We ran ωB97M-V//ωB97X-D3(BJ) on gaseous IrOCl4⁻ (triplet, anion of: tetrachlorooxoiridium) (remark: the singlet is spin-contaminated, so the true gap is probably about twice this) and found that its electronic energy of the singlet state with respect to the triplet state is 0.31 eV. We ran HSE06 on O vacancy near the amorphous HfO2/amorphous InGaZnO4 interface (at a depth of 4.0 Å in amorphous InGaZnO4 from interface 1, 3-fold coordinated by Ga) (remark: one site in one model; shallow levels aren't counted; includes a wider rearrangement of the stack; a lower structure may be missing) and found that its charge state stable throughout the band gap of amorphous InGaZnO4 is 2 e. When an isolated pair of neutral F and La atoms (lowest electronic state found, spin-unrestricted) is calculated with scalar-relativistic r2SCAN, the N↑ − N↓ at 0.6 Å separation is 2, the N↑ − N↓ at 1 Å separation is 2 and the N↑ − N↓ at 1.1 Å separation is 2. When the etch step (*Si)SiHCl2 + H2O(g) → *SiH + SiHCl2(OH)(g) (H2O breaking the last Si-Si back bond) on (111)-oriented silicon in which every top surface atom carries one H atom (simulation cell of 1.15 nm²) is calculated with HSE06-D3(BJ)//r2SCAN+rVV10 with a CCSD(T) cluster correction (remark: r2SCAN+rVV10 missed its lab check on barriers), the activation energy from the adsorbed state is 1.70 eV, the transition-state energy relative to the separated reactants is 1.53 eV, the reverse barrier from the adsorbed products is 2.43 eV and the overall E_a (max. rise from any state to a later one, incl. desorption) is 1.70 eV. When SnS-structured monolayer SnSe (initially polar structure relaxed at +2% armchair strain and fixed zigzag cell length) is calculated with LDA (remark: not checked against measurements), the valence band maximum with respect to the top-surface vacuum level is -4.386 eV and the conduction band edge with respect to the vacuum level above the slab is -3.759 eV. We ran r2SCAN on HSE06 geometries on Al on Hf's site next to a vacancy of O in HfZrO4 (Pc) (polar orthorhombic phase, Hf and Zr in alternate (001) planes, charge 0, spin 1/2, on the O site with 2 Hf and 2 Zr at a mean 2.19 Å, about C1 symmetry, nucleus: Hf with 7 O at 2.07 to 2.25 Å, 3.77 Å from the atom with the most spin) (remark: hardly checked against measurements for such a metal; the isotropic part lacks core polarization) and found that its ¹⁷⁷Hf isotropic hyperfine parameter a_iso is 13.6 MHz and its dipolar ¹⁷⁷Hf hyperfine coupling constant T (A∥ = a_iso + 2T) is 0.53 MHz. We ran HSE06-D3(BJ)//r2SCAN+rVV10 on the reaction SiMe3(NMe2) → SiMe3* + NMe2* (opening one of the surface's Si-O bonds; SiMe3(NMe2) = (dimethylamino)trimethylsilane) on Cl-terminated α-cristobalite SiO2(101) (4.9 Cl/nm²) (A = 1.63 nm² per cell) (remark: not checked against measurements) and found that its energy change of reaction from isolated reactants to adsorbed products is 2.09 eV. When an O_i center in m-hafnia (μ_tot(q = 0) = 0 μB, μ_tot(q = -1) = 1 μB) is calculated with HISS (remark: a lower electronic state was found; one charge is never the lowest (negative U); one vibration describes it poorly; such barriers missed their lab check, and real ones can be far lower), the height of the crossing point above the initial-state minimum in the configuration coordinate diagram, electron capture at q = 0 is 0.13 eV. When wurtzite AlN with Sc on 33.3% of the cation sites (stress-free, one quasi-random Al32Sc16N48 cell, single domain) is calculated with LDA, the piezoelectric constant e33 is 2.85 C/m2, the piezoelectric constant e31 is -0.83 C/m2, the piezoelectric constant e15 is -0.26 C/m2 and the piezoelectric modulus e31,f of a laterally clamped film is -2.99 C/m2. We ran RPBE//rev-vdW-DF2 on the reaction C2* → 2 C* on Mo(110) precovered with 10.7 O per nm² (in-plane cell area 1.12 nm²) (remark: not checked against measurements; the layer rearranges into a higher form than its reference, and a lower one may exist; the layer has a lower arrangement that the search missed) and found that its ΔE of reaction with adsorbates at infinite separation is -1.47 eV. When an O atom (bonded to 1 In, 2 Ga and 1 Zn at 1.88 to 2.14 Å) in amorphous In-Ga-Zn oxide (In:Ga:Zn = 2:2:1) (defect-free, quenched sample 1) is calculated with r2SCAN with semicore states (remark: such values missed their lab check; a learned potential made the glass), the nuclear quadrupole coupling constant C_Q of ¹⁷O is 1.97 MHz. When an extra Mo atom in organosilicate glass (SiCOH) with CH2 as a quarter of its bridges (electron chemical potential at midgap) is calculated with HSE06 on r2SCAN geometries (remark: not checked against measurements; the glass is a bond-switching model; no lower charge was tried), the equilibrium charge state is 1 e. When Y-substituted AlN in the layered hexagonal phase, kept flat, with Y at 16.7% cation-site occupancy (wz (0001) in-plane lattice, ε_∥ = 0%, 1 SQS, Al40Y8N48) is calculated with r2SCAN+rVV10, the cell volume normalized per cation site is 21.01 Å^3, the c/a ratio is 1.448 and the mean in-plane stress (tensile positive) is -24.8 GPa. When gaseous Mo(CO)4(NMe3) (name: tetracarbonyl(trimethylamine)molybdenum) is calculated with binary-encounter-Bethe (BEB) theory on Hartree-Fock orbitals with an ωB97M-V threshold (remark: not checked against measurements; Hartree-Fock's electronic state may differ from DFT's), the electron-impact TICS at 50 eV is 23.7 Å², the electron-impact TICS at 70 eV is 25.9 Å², the electron-impact TICS at 100 eV is 25.9 Å², the electron-impact TICS at 200 eV is 21.5 Å², the electron-impact TICS at 500 eV is 13.0 Å² and the electron-impact TICS at 1000 eV is 8.02 Å². We ran r2SCAN+rVV10 on an S vacancy with added 2 F near the interface of amorphous SiO2 on monolayer MoS2 (1.5 Å into the monolayer MoS2 from interface 1) (remark: one site in one model; a nearby site is lower; a lower state of another sort isn't counted; not checked against measurements) and found that its binding energy (positive if bound) relative to 2 separate atoms of interstitial F 0.3 Å into the amorphous SiO2 (Fermi level at the VBM of monolayer MoS2) is 3.00 eV. When an N atom (bonded to 2 C and Hf, and to Zr of the surface; one of 2 alike) of intact adsorbed Hf(NMe2)4 on clean monoclinic ZrO2(-111) surface (adsorbate coverage of 0.75 per nm²) is calculated with PBEsol ΔSCF on r2SCAN+rVV10 geometries (remark: its lab check passed, but had no case like this), the N 1s core-level binding energy (CLBE, from the surface's pre-adsorption vacuum level, aligned to one measured peak) is 402.83 eV. We ran r2SCAN with HSE06 band edges on a Sc_Mg center in ordered Mg0.5Zn0.5O (Pmc21) (chemically ordered alloy) (remark: a further charge may be stable; this method missed its lab check) and found that its most positive stable charge state is 1 e and its lowest stable charge state is 0.00 e. When an isolated pair of neutral Ca and Ga atoms (lowest electronic state found, head-on collision, by centre-of-mass energy) is calculated with scalar-relativistic Hartree-Fock (remark: not checked against measurements), the minimum approach distance at an energy of 1 eV is 2.354 Å, the minimum approach distance at an energy of 3 eV is 2.052 Å, the minimum approach distance at an energy of 10 eV is 1.669 Å, the minimum approach distance at an energy of 30 eV is 1.330 Å, the minimum approach distance at an energy of 100 eV is 1.006 Å and the minimum approach distance at an energy of 300 eV is 0.738 Å. We ran LAK + Boltzmann transport with a constant relaxation time on the barium gold antimonide BaAu2Sb2 (P21/m) (at the r2SCAN equilibrium geometry, lattice constants ordered b < a < c) (remark: the same calculation in r2SCAN missed its lab check on Hall coefficients for a constant mean free path; without dispersion, so weakly bound layers or chains may lie too far apart; so anisotropic that a polycrystal's value can lie far from the mean) and found that its ordinary ⟨R_H⟩ (295 K, B → 0, orientation average) is 5.58 ×10⁻¹⁰ m³/C. We ran r²SCAN on Co-doped polar orthorhombic ZrO2 (Pca2₁) with Co on 9.38% of cation sites and charge-compensating vacancies on 4.69% of O sites (unstressed, disorder represented by a single Zr29Co3O61 quasirandom cell) (remark: not checked against measurements) and found that its cell parameter a is 5.252 Å, its b lattice parameter is 5.062 Å and its c is 5.119 Å. We ran HSE06 on an Al_La center in hexagonal lanthana (μ_tot(q = +1) = 1 μB, μ_tot(q = 0) = 0 μB) (remark: the host also self-traps holes; from an extrapolated curve; such barriers missed their lab check, and real ones can be far lower) and found that its classical barrier for hole capture at charge state 0 (configuration-coordinate diagram) is 0.03 eV and its Marcus barrier height for hole trapping at the defect with charge 0 is 0.03 eV. When Ti(NH2)Cl2* → Ti(NH2)Cl* + Cl* on N/Ti-terminated TiN(100) is calculated with harmonic transition-state theory on RPBE//rev-vdW-DF2, the log10 of the forward rate coefficient in s⁻¹ at 200 °C is 3.4, the log10 of the forward rate coefficient in s⁻¹ at 300 °C is 5.0, the log10 of the forward rate coefficient in s⁻¹ at 400 °C is 6.1 and the log10 of the reverse rate constant in s⁻¹ at 300 °C, per site at unit coverages is 9.5. When the gas-phase reaction Sc(MeCp)3 → ScH(MeCp)2 + cyclo[C(CH2)CHCHCHCH] is calculated with ωB97M-V//PBE0-D3(BJ) (remark: not checked against measurements), the heat of reaction, ΔH, at 298 K is 227.3 kJ/mol. When cation-deficient wurtzite Al0.75Sc0.25N with 2.08% of cation sites vacant to compensate Hf on 6.25% of cation sites (unstressed, disorder represented by a single Al32Sc12Hf3N48 quasirandom cell) is calculated with HSE06, the longitudinal wave velocity along the c axis at constant electric displacement is 8.31 km/s.